First-principles data

According to DFT (r2SCAN), a vacant oxygen site to which H and F have been added near the boundary between an amorphous SiO2 film and the underlying amorphous InGaZnO4 (model #2) (0.5 Å into the amorphous InGaZnO4 from interface 1) (remark: one site in one model; includes a wider rearrangement of the stack; a lower structure may be missing; not checked against measurements) has a binding energy (positive if bound) relative to a free H atom and a free F atom (charge +2 before and after) of 8.87 eV, a binding energy (positive if bound) relative to a free H atom and a free F atom (Fermi level at the VBM of amorphous InGaZnO4) of 8.87 eV, a binding energy (positive if bound) relative to a free H atom and a free F atom (Fermi level at mid-gap of amorphous InGaZnO4) of 8.87 eV and a binding energy (positive if bound) relative to a free H atom and a free F atom (Fermi level at the CBM of amorphous InGaZnO4) of 8.87 eV.